First-principles data

With r²SCAN, we obtain for a pair made of an Al atom occupying a Si lattice site and a Zr atom occupying a Si lattice site in low quartz (silica) (spin magnetic moments of 1 and 0 μB in charge states 0 and -1, respectively) (remark: the pair isn't bound at some charges; from an extrapolated curve; such values missed their lab check) a relaxation energy in charge state 0, from the equilibrium geometry of charge state -1 of 0.69 eV and a dimensionless Huang–Rhys coupling constant S for the defect relaxing in charge state 0 from its charge -1 geometry of 18.
Calculations on single Mn atom on freestanding 1H-MoSe2 monolayer with two adjacent Se column vacancies (four Se atoms missing) (relaxed adsorption geometry) with r2SCAN+rVV10 yield an atoms-in-molecules (AIM) charge on Mn of 0.72 e, a Hirshfeld spin population of Mn, N↑ − N↓ of 3.80 μB, a total magnetic moment of 3 μB, a minimum Mn–Se distance of 2.48 angstrom and a minimum Mn–Mo distance of 2.58 angstrom.
Calculations on Ru substituting for Al at the Σ3 (112)[1-10] symmetric tilt grain boundary in L1_2 Al3Sc (solute swapped for an Al atom 0.3 Å from the plane of the boundary, one per 1.64 nm² of boundary area) with r²SCAN (remark: not checked against measurements) yield a solute segregation energy, referenced to a substitutional site in bulk Al3Sc (negative values favour segregation) of 0.12 eV.
Calculations on the gas-phase dissociative ionization e⁻ + BBr3(NHMe2) → BBr2(NHMe2)⁺ + Br + 2 e⁻ with r2SCAN-D4//ωB97X-D3(BJ) (remark: not checked against measurements) yield a thermodynamic threshold (T = 0 K) of 9.43 eV.
With GGA-PBEsol, we obtain for silicon nitride in P31c (α-Si3N4-type, (0001)[-12-10] shear, other stresses relaxed) (remark: not checked against measurements; the indices depend on the axes' setting, which may be turned 180° about c from the usual one; the crystal gives way abruptly) an engineering shear strain γ at the ideal shear strength of 29.8 %.
Calculations on In-doped wurtzite GaN with In on 16.7% of cation sites ((0001) film with εxx = εyy = -2% in the film plane, one Ga40In8N48 SQS supercell, all dipoles reversed together via the layered hexagonal structure) with LDA (remark: the same calculation in r2SCAN+rVV10 missed its lab check; real films switch at far lower fields) yield an intrinsic coercive field from max. dE/dP along the path, forward switching of 53.1 MV/cm and an intrinsic coercive field from the maximum slope of the switching path, backward of 53.4 MV/cm.
With harmonic transition-state theory on r2SCAN+rVV10//rev-vdW-DF2, we obtain for the elementary step SiH4* → SiH3* + H* on NiSi2(111) (Si termination) with PF3 pre-adsorbed at 1.7 per nm² (surface cell area 1.15 nm²) (remark: the same calculation in rev-vdW-DF2 missed its lab check on clean surfaces' barriers; an adsorbed state may be short-lived) a log10 of the backward rate constant in site⁻¹ s⁻¹ at 300 °C and unit coverages of -1.5.
With HSE06-D3(BJ)//r2SCAN+rVV10, we obtain for the ligand transfer F* + SiCl(CH3)3 → Cl* + SiF(CH3)3, which hands Cl to a top Hf atom (originally bonded to 5 F and 3 O) on fluorinated (-111)-oriented slab of monoclinic HfO2 with 18.3 × 10¹⁴ fluorine atoms per cm² (1.31 nm² surface cell) (remark: not checked against measurements; a surface atom is also pulled from its site; the starting site has a lower form; the surface is metastable, as it has a lower form) a reaction energy to the adsorbed products, referenced to the separated reactants, excluding desorption of -0.04 eV.
With optB86b-vdW, we obtain for AbbA–CaaC–AccA–CaaC-stacked 4L GaSe (sites labeled bottom to top, uppercase for anions and lowercase for cations) (remark: not checked against measurements; sensitive to the choice of valence shells) a per-interface interlayer cohesive energy of 18.63 meV/Å².
With r2SCAN+rVV10, we obtain for adsorbed SiH2Cl2 on a bare monoclinic WO3 (001) surface (associative (non-dissociative) adsorption at 0.92 nm⁻²) (remark: at best metastable, as a reacted form is lower in r2SCAN+rVV10) a net QTAIM charge of the adsorbate of 0.06 e and an E_vac(after adsorption) − E_vac(before adsorption) of -0.29 eV.
Calculations on a monoclinic P21/c ZrO2 (001) film sandwiched between short-circuited Pt(110) electrodes (8 cation monolayers, lattice of the polar phase, twofold axis a pointing along the polar phase's long axis, fcc Pt pseudomorphically strained to the film, abrupt interfaces, one domain) with r2SCAN+rVV10 (remark: not checked against measurements; the electrode is strained by up to 5.3%; an electrode reconstructed; an electrode reconstructed in the reference capacitor) yield an energy difference ΔE with respect to the equivalent polar-film capacitor of -14 meV per formula unit and an interface and electrostatic-field part of the energy difference from the polar capacitor of 0.15 J/m².
Calculations on Ru2Al3 in I4/mmm (Os2Al3-type, (010)[100] shear, other stress components relaxed) with r²SCAN (remark: past the first instability in r2SCAN) yield a strain normal to the shear plane at 24.5% shear strain of 3.3 %, a strain normal to the shear plane at 28% shear strain of 4.6 %, a strain normal to the shear plane at 31.5% shear strain of 6.3 %, a strain normal to the shear plane at 32.4% shear strain of 7.2 %, a strain normal to the shear plane at 33.2% shear strain of 7.7 % and a strain normal to the shear plane at 34.1% shear strain of 8.8 %.
With r2SCAN+rVV10, we obtain for a free-standing (100) film of 8 cation layers cut from tetragonal (P42/nmc) Hf0.5Zr0.5O2 (indexed on a 3.6 × 3.6 × 5.2 Å cell, Hf and Zr in alternate planes, with 3 HCl taken up on each face per 37 Å² cell) (remark: not checked against measurements) a cation layer 1–2 spacing change vs. bulk (layer 1 at surface, avg. of both sides) of -11.4 %, a cation layer 2–3 spacing change vs. bulk (layer 1 at surface, avg. of both sides) of 7.0 %, a cation layer 3–4 spacing change vs. bulk (layer 1 at surface, avg. of both sides) of -2.0 % and a cation layer 4–5 spacing change vs. bulk (layer 1 at surface, avg. of both sides) of 1.3 %.
Calculations on SiH3SiH2SiH2 adsorbed on the Si-terminated (011) surface of MnP-type RhSi (axes b < a < c) with 12.6 Si per nm² adsorbed beforehand (surface cell area 1.58 nm²) with RPBE//rev-vdW-DF2 (remark: the same calculation in rev-vdW-DF2 missed its lab check on clean surfaces; the search may have missed a lower arrangement of the layer) yield a formation energy relative to SiH4(g) and H2(g) of 0.02 eV and a change in E_ads with respect to the pristine surface (positive = less strongly bound) of 0.49 eV.
Calculations on interstitial O near the interface of amorphous HfO2 on amorphous SiO2 (2.1 Å into the amorphous HfO2 from interface 2, bonded to 1 Hf + 1 Si at charge 0, bonded to 2 Hf + 1 Si at charge -2) with r²SCAN (remark: one site in one model; the defect moves or rebonds away from this site; its depth differs with its charge; the same calculation in HSE06 missed its lab check) yield a 0/-2 trap level above the valence band edge of amorphous HfO2 of 1.05 eV.
With RPBE at r2SCAN's lattice, we obtain for Mg on Ga's site next to S on O's site in β-Ga2O3 in C2/m (charge +3, at a 6-fold site of Ga and a 3-fold site of O, C1 symmetry, local vibrational mode: the highest of 2, mainly a stretch of O-S) (remark: its lab check passed, but had no case like this; may lie within the host's longitudinal optical band) a harmonic wavenumber of 819 cm^-1.
Calculations on polar orthorhombic (Pca21) ZrO2 with La on 6.25% of the cation sites and Nb on 6.25% of the cation sites (epitaxially strained to the (001) plane of the polar phase at +2% biaxial strain, in its own lowest-energy orientation, single Zr28La2Nb2O64 SQS) with LDA (remark: not checked against measurements) yield a ΔE relative to the polar Pca2_1 film of -8.7 meV per formula unit.
With r2SCAN+rVV10, we obtain for the reaction O-H* + Sn(dmamp)2 → O-Sn(dmamp)* + Hdmamp (first ligand exchange; dmamp = 1-dimethylamino-2-methyl-2-propoxo) on hydroxylated rutile-SnO2(110) carrying 4.7 terminal OH nm⁻² and 4.7 bridging OH nm⁻² (1.29 nm² surface cell) (remark: this method missed its lab check on barriers; a lower path may exist; crowded by its periodic images; sensitive to the slab's thickness) an activation energy from the adsorbed state of 0.62 eV, an energy of the transition state above the separated reactants of -0.69 eV, an Ea,rev (from adsorbed products) of 0.15 eV and an overall energy barrier including desorption (largest rise from any state to a later one) of 0.62 eV.
Calculations on a Zn atom (bonded to 4 O; 3.77 Å from the defect) (the lower in coupling of 2 such) at an O vacancy with one H 3.8 Å away (charge -1; as H on metal; the missing O was bonded to 2 Ga and 1 Zn; the metals nearest to the vacant site are Zn at 1.7 Å, Ga at 1.8 Å, Zn at 2.1 Å, Zn at 2.4 Å and Zn at 2.8 Å) in a-Ga-Zn-O (cation ratio Ga:Zn = 1:2) with HSE06 on r2SCAN geometries (remark: such values missed their lab check; a learned potential made the glass; metals trap two of the electrons, and in HSE06 such forms are almost never as stable as charge +1) yield a zinc-67 quadrupolar coupling C_Q of 15.3 MHz.
With HSE06 on r2SCAN geometries, we obtain for Si-doped InAlP2 (P4̅m2), 6.25% Si_P, 1.4×10²¹ cm⁻³ (chemically ordered alloy, periodic neutral impurities, r2SCAN lattice of the undoped host, spin-orbit coupling neglected) (remark: not checked against measurements; its carriers are neither clearly free nor bound; the valence band edge is ill-defined) a calculated minority-spin in-gap impurity band centroid above the valence band edge of 0.44 eV, a calculated onset of the impurity band in the gap (minority spin, VBM set to zero) of 0.33 eV, a calculated height of the minority-spin in-gap dopant band top above the VB edge of 0.81 eV, a degree of filling of the minority-spin dopant band in the forbidden gap of 0.0 %, a proportion of the impurity-induced minority-spin gap states residing on silicon of 20 % and a weight on the first coordination shell of Si of the minority-spin impurity band (IB) within the bandgap of 29 %.
Calculations on Zn on Al's site next to a vacancy of Al in α-Al2O3 in R-3c (charge -2, spin 1, about C1 symmetry) with HSE yield a spin population summed over all Al atoms of -0.02 electrons, a spin population summed over all O atoms of 2.00 electrons and a spin population summed over all Zn atoms of 0.02 electrons.
Calculations on ordered Ta-for-Ti substitution (1 per 8 Ti sites) in titanium nitride in Fm-3m (neutral Ti7TaN8 cell of symmetry Fm-3m, in tension along [100], other stresses relaxed) with r²SCAN yield a bond distance r_Ti–N (bond with the largest elongation, ε_tensile = 0%) of 2.112 angstrom, a bond distance r_Ti–N (bond with the largest elongation, ε_tensile = 1%) of 2.138 angstrom, a bond distance r_Ti–N (bond with the largest elongation, ε_tensile = 2.5%) of 2.177 angstrom, a bond distance r_Ti–N (bond with the largest elongation, ε_tensile = 5%) of 2.243 angstrom, a bond distance r_Ti–N (bond with the largest elongation, ε_tensile = 7.5%) of 2.310 angstrom and a bond distance r_Ti–N (bond with the largest elongation, ε_tensile = 10%) of 2.381 angstrom.
Calculations on the reaction Ir(CH2CHCHCH2)(Cp)* → Ir(cyclo[CCHCHCHCH])(CH2CHCHCH2)* + H* on Ir(111) precovered with 7.4 O per nm² (1.61 nm² cell) with harmonic transition-state theory on RPBE//rev-vdW-DF2 (remark: may be too fast, as any rise to the separated fragments isn't counted; the reactant is unbound in this method, so this means little) yield a log10(kf/s⁻¹) at 200 °C of 8.4, a log10(kf/s⁻¹) at 300 °C of 9.3 and a log10(kf/s⁻¹) at 400 °C of 10.0.
Calculations on the reaction H(g) → H(surface) on GaN(10-10) + 4.1 H/nm² (adsorbed on the bare surface) (0.99 nm² surface cell) with HSE06//r2SCAN+rVV10 (remark: not checked against measurements) yield a cumulative average reaction energy up to this coverage, starting from zero of -3.28 eV.